Within r2SCAN meta-GGA, Au substituting for Ta in Ta2VO6 (P42/mnm) (1 in 8) (remark: not the ground state) is found to have a calculated gap between filled and empty levels of 0.083 eV. Within TM, neutral C_{i} in La3ZnO (No. 74) (30-atom cell, from the pure elements) (remark: doubtful: it includes the strain energy of another functional's geometry) is found to have a defect formation energy of 0.13 eV. Within r2SCAN+rVV10, Sr4Zn3Si (Pmm2) is found to have a density of states within about 0.4 eV of the Fermi level of 0.691 states/eV per atom. Within r2SCAN+D3(BJ), CaLaGeSn (No. 5) is found to have a density of states within about 0.4 eV of the Fermi level of 0.558 states/eV per atom. Within vdW-DF2, Ge_{Ga} (site 1 of 3) in Ga3Al4N7 (No. 8) (1 in 6) (remark: doubtful: it includes the strain energy of another functional's geometry) is found to have a substitution energy of 3.11 eV. Within SevenNet-0 (machine-learned potential), the (100) facet of scandium nickel borocarbide (ScNi2B2C) (No. 139) (5.0 Å film) is found to have a surface energy of 1.73 J/m2. Cu12Ga3Ge (No. 42) was studied in DFT (PBEsol), where its energy of formation equals -0.11 eV/atom. B_{C} (next to 3 C) in GeSiC3 (No. 44) (1 in 30) was studied in HSE06 hybrid DFT, where its density of states within about 0.4 eV of the Fermi level equals 0.066 states/eV per atom. Within DFT (PBEsol), In_{Pd} in CsCl-type ScPd (1 in 16) is found to have a substitution energy of 1.06 eV. Within r2SCAN meta-GGA, Zn_{Hg} (site 1 of 4) in Cd3Hg4Te7 (No. 8) (1 in 8) is found to have a calculated widest gap near the Fermi level of 0.271 eV and a calculated gap between filled and empty levels of 0.271 eV. Within HSE06 hybrid DFT, Fr2RbSb (P63/mmc) is found to have a calculated band gap of 0.29 eV. Within DFT (PBEsol), ScAuSnS2Se (Cmcm) is found to have a shear modulus (Hill average) of 23.74 GPa, a Young's modulus (Hill average) of 61.69 GPa, a Poisson's ratio (Hill average) of 0.299, a longitudinal speed of sound in a polycrystal of 3.650 km/s, a transverse speed of sound in a polycrystal of 1.954 km/s and an elastic Debye temperature of 230.4 K.